DFT results

anatase-type zirconium(IV) oxide (110) surface, 8.5 Å film
functional: DFT-PBE
ionization energy: 6.31 eV

rutile germanium(IV) oxide (100) surface [P4₂/mnm], 11.1 Å film
functional: RPBE
ionization energy: 8.27 eV

tetragonal niobium monoarsenide (NbAs) [I4₁md], (100) surface plane, 6.9 Å film
functional: HSEsol
work function: 4.83 eV

cubic LuYOsAg [F-43m]
functional: DFT-PBEsol
density of states within about 0.2 eV of the Fermi level: 0.510 states/eV per atom
mean Fermi velocity: 6.071 10⁵ m/s
shear modulus (Hill average): 45.55 GPa
Young's modulus (Hill average): 121.0 GPa
elastic constant C11: 164.2 GPa
elastic constant C12: 93.29 GPa

CrI2 [Cmc21], sheet, 4 layers
functional: r²SCAN+rVV10
largest spin moment on one atom: 3.838 μB

orthorhombic Ta₂CrSi₆ (001) surface [C222], 6.5 Å film
functional: r²SCAN+rVV10
remark: doubtful: it includes the strain energy of another functional's geometry
surface energy: 2.58 J/m²

GaTaTe4 [P2/m], sheet, 2 layers
functional: PBE+D3(BJ)
work function: 4.81 eV

HfGeTe4 [Cmc21], (110) surface, 7.7 Å film
functional: HSE06@PBE
electron affinity: 3.92 eV

tetragonal La₂Ni₂In (100) surface [P4/mbm], 11.3 Å film
functional: DFT-r2SCAN
mean distance to the nearest neighbour: 2.692 Å
distance between the film's outermost nuclei: 10.30 Å
shortest distance between two atoms: 2.426 Å

hexagonal CoCu (11-20) surface [P-6m2], 5.0 Å film
functional: DFT-PBEsol
density of states within about 0.2 eV of the Fermi level: 1.169 states/eV per atom
spin polarisation near the Fermi level: -66.10 %
largest spin moment on one atom: 1.914 μB

tetragonal SrPbZrTiO₆ (100) surface [I-4], 11.4 Å film
functional: DFT-PBE
mean distance to the nearest neighbour: 2.062 Å
distance between the film's outermost nuclei: 10.60 Å
shortest distance between two atoms: 1.774 Å

Heusler Co2MnGa [Fm-3m], neutral Ga-on-Co antisite, 32-atom cell, from the pure elements
functional: DFT-PBEsol
formation energy: 0.82 eV

ZnSiCS, slab model of the (11-20) surface, about 8 Å thick (on the ordered crystal's own axes)
functional: rSCAN
ionization energy: 5.00 eV

tetragonal Y₂InN₃ [I4/mmm]
functional: DFT-PBEsol
lattice constant a: 3.404 Å
lattice constant c: 14.29 Å

trigonal TiTaN₂ [P-3m1], neutral missing Ti atom (VTi), 36-atom cell
functional: DFT (LDA)
density of states within about 0.4 eV of the Fermi level: 0.501 states/eV per atom

orthorhombic TiGeSi [Fdd2]
functional: rev-vdW-DF2
density of states within about 0.2 eV of the Fermi level: 0.363 states/eV per atom

L11 NiCu (10-10) surface, 5.7 Å film
functional: PET-OMat-S (machine-learned potential)
surface energy: 2.07 J/m²

tetragonal Ba₂ZrTiO₆ [P4mm], neutral missing O atom (VO) (next to 1 Ti), 30-atom cell
functional: DFT-PBEsol
remark: doubtful: the moment doesn't fit the electron count, so bands are partly filled on this k-mesh
net spin moment of the cell: 1.538 μB
largest spin moment on one atom: 0.230 μB

Ca4Si5Ge3 [R3m]
functional: DFT-PBEsol
formation energy: -0.44 eV per atom

monoclinic Sn₃Ge (001) surface [C2/c], 6.0 Å film
functional: WC
work function: 4.32 eV

SnSiGe4N8 [C2/m]
functional: DFT-PBEsol
bulk modulus: 227 GPa

rhombohedral ScAgS₂ (11-20) surface [R3m], 7.4 Å film
functional: DFT-PBEsol
ionization energy: 5.67 eV

tetragonal NiAgIn₄ (100) surface [I422], 13.6 Å film
functional: DFT-PBEsol
remark: doubtful: it includes the strain energy of another functional's geometry
surface energy: 0.71 J/m²

monoclinic Tl₂BiSbSe₄ [C2/m]
functional: PET-OMat-S (machine-learned potential)
lowest optical phonon at the zone centre (negative if imaginary): 30.24 cm⁻¹

trigonal Al₄PAs₂Sb (11-20) surface [P3m1], 6.1 Å film
functional: DFT-r2SCAN
ionization energy: 5.41 eV

rhombohedral CoNiSi₄ (11-20) surface [R-3m], 7.5 Å film
functional: DFT (LDA)
density of states within about 0.2 eV of the Fermi level: 0.383 states/eV per atom

tetragonal lead(II) titanate, neutral Pb on the Ti site (PbTi), under +2% of biaxial strain in the (001) plane, 40-atom cell, from the pure elements
functional: AM05
remark: doubtful: it includes the strain energy of another functional's geometry
formation energy: 7.47 eV

trigonal HgZnO₂ (11-20) surface [P3m1], 3.4 Å film
functional: PET-OMAD-S (machine-learned potential)
surface energy: 0.34 J/m²

rhombohedral Cs₂FI (11-20) surface [R-3m], 7.2 Å film
functional: HSE06@PBE
ionization energy: 5.62 eV

hexagonal boron monophosphide (BP) [P6₃/mmc], free-standing 2D crystal, 1 layer
functional: rev-vdW-DF2
cleavage energy: 0.36 J/m²

monoclinic GeSiP₂ (010) surface [Cm], 6.9 Å film
functional: PET-MAD-S 1.6 (machine-learned potential)
surface energy: 0.45 J/m²

monoclinic Bi₄Se₃Te₃ [P2/m]
functional: DFT (LDA)
remark: doubtful: the gap is so narrow that the bands may be crossed or inverted
calculated smallest direct gap: 0.090 eV